Calculated properties

crystal	space group	case	functional	result
CaIrO$_{4}$	P2$_{1}$/c, no. 14	(010) slab, 5.1 Å thick	HSE12s	theoretical band gap 1.70 eV
YTiNO$_{2}$	I2$_{1}$2$_{1}$2$_{1}$, no. 24	neutral point defect Va$_{Ti}$, 40-atom supercell	HISS	theoretical gap between filled and empty levels 1.984 eV; net spin moment of the cell 2 μB; largest spin moment on one atom 0.390 μB